Simulation summary

At the DFT (PBEsol) level, GeBiInSe₄ (I-4m2) shows a volume per atom of 25.8 Å^3/atom.